[HSE06] Cs2MgZn2S4 (space group C2/m): calculated band gap = 3.96 eV
[HSE06] TaV(PO4)3 (space group R3c): calculated band gap = 2.66 eV
[HSE06] LiMn(SO4)(OH) (lithium manganese hydroxysulfate) (space group P21/c): calculated band gap = 5.30 eV
[r²SCAN] Na6SnO5 (space group I4mm): calculated band gap = 2.45 eV
[HSE06] Cs2AgPmI6 (space group P-3m1) (remark: 4f levels left out): calculated band gap = 3.29 eV
[HSE06] Sr3Ru2O7 (space group Ccce): calculated band gap = 0.82 eV
[HSE06] K2Pt(CN)4Br2 (space group P21/c): calculated band gap = 3.19 eV
[r²SCAN] TaPd3Au2 (space group Cmmm): calculated band gap = 0.00 eV
[r²SCAN+U] Li3WF7 (space group R3m): calculated band gap = 3.53 eV
[HSE06] Rb5PdO2I (space group P4/mmm): calculated band gap = 1.42 eV
[HSE06] Rb2NiOsO6 (space group P-3m1): calculated band gap = 1.89 eV
[HSE06] LaAgSbF (space group P4/nmm): calculated band gap = 0.19 eV
[HSE06] half-Heusler TmNiBi (remark: 4f levels left out): calculated band gap = 0.26 eV
[r²SCAN] K2Al(CO3)(PO4) (space group P21/m): calculated band gap = 5.78 eV
[GW (G0W0@r²SCAN)] Ga4GeSb2Te (space group I-42m): calculated band gap = 0.92 eV
[r²SCAN] Y3Mg3IrPd2 (space group P-62m): calculated band gap = 0.00 eV
[HSE06] Cs2NpSe4 (space group I4/mmm): calculated band gap = 0.00 eV
[r²SCAN+rVV10] C7H9N (space group C2/c): calculated band gap = 3.84 eV
[HSE06] Y6SiTe3S2 (space group C2/m): calculated band gap = 0.00 eV
[HSE06] CeYTe3 (space group Cmcm): calculated band gap = 0.53 eV
[r²SCAN] Ba3Au2Zn3 (space group Cmcm): calculated band gap = 0.00 eV
[r²SCAN] BaRhPd2Ga4 (space group R-3m): calculated band gap = 0.00 eV
[r²SCAN+U] PbCo(SO4)2 (space group C2/m): calculated band gap = 3.59 eV
[HSE06] C6H6BClO2 (space group P21/c): calculated band gap = 4.71 eV
[r²SCAN] Na3Tl3CrO8 (space group R-3m): calculated band gap = 0.28 eV
[HSE06] K3PrY2Te6 (space group C2/m) (remark: 4f levels left out): calculated band gap = 1.93 eV
[r²SCAN] La2Ni2Zn (space group Cmmm): calculated band gap = 0.00 eV
[r²SCAN+rVV10] CsScV2S7 (space group C2): calculated band gap = 1.54 eV
[HSE06] LaZnAsN (space group P63mc): calculated band gap = 0.00 eV
[HSE06] WO2 (tungsten dioxide) (space group Fm-3m): calculated band gap = 2.29 eV
[HSE06] LiCaPaS4 (space group Imma): calculated band gap = 2.81 eV
[HSE06] Tl3BiPo (space group P21/m): calculated band gap = 0.00 eV